First-principles data

We ran DFT (LDA) on a neutral Pd-on-Zn antisite (Pd_Zn) in ScPdAuZn [F-43m] (32-atom cell) and found that its density of states within about 0.4 eV of the Fermi level is 0.495 states/eV per atom. When a neutral N self-interstitial (N_i) in Ta2Nb2VN5 [P-6m2] (40-atom cell, from the pure elements) is calculated with AM05 (remark: doubtful: it includes the strain energy of another functional's geometry), the formation energy is 3.43 eV. We ran DFT (r2SCAN) on Pt incorporated on the Cu sublattice (Pt_Cu) in Ba2IrCu [R3m] (1 in 7) and found that its substitution energy is -1.13 eV. When a (10-10) film of Ti3Ni3GeSi2 (about 10 Å thick (on the ordered crystal's own axes)) is calculated with optB88-vdW, the work function is 3.51 eV. When FeZn2(110) surface [I4/mmm] (9.1 Å film) is calculated with DFT (r2SCAN), the mean distance to the nearest neighbour is 2.556 Å, the distance between the film's outermost nuclei is 7.440 Å and the shortest distance between two atoms is 2.471 Å. We ran DFT (LDA) on KGeH3 [P21/m] and found that its volume is 14.4 Å³ per atom. When MgCd3PdPtCu6 [R3m] is calculated with PET-OMat-S (machine-learned potential), the shear modulus (Hill average) is 39.01 GPa, the Young's modulus (Hill average) is 104.5 GPa, the highest zone-centre vibration of the computed cell is 293.0 cm⁻¹, the energy of mixing from Mg4PdPtCu6 and Cd4PdPtCu6 in the R-3m structure is -14.88 meV/atom, the Poisson's ratio (Hill average) is 0.340 and the longitudinal speed of sound in a polycrystal is 4.146 km/s. We ran r2SCAN+SOC on La3Ir2PtSn3(10-10) surface [P-62m] (19.4 Å film) and found that its density of states within about 0.2 eV of the Fermi level is 0.502 states/eV per atom. When a neutral vacant Ta site (Va_Ta) (site 3 of 3) in TiTa3NbC5 [Cm] (30-atom cell) is calculated with optB88-vdW, the density of states within about 0.4 eV of the Fermi level is 0.272 states/eV per atom. We ran DD-RSH-CAM on Ba3MgTa2O9 [P-3m1] and found that its calculated widest gap near the Fermi level is 6.177 eV and its calculated gap between filled and empty levels is 6.177 eV. When BaIr8P4(110) surface [I4/m] (14.6 Å film) is calculated with hybrid DFT (HSE06), the calculated band gap is 0.00 eV. When SmScGe(100) surface [I4/mmm] (4.3 Å film) is calculated with MACE-MPA-0 (machine-learned potential), the surface energy is 0.97 J/m².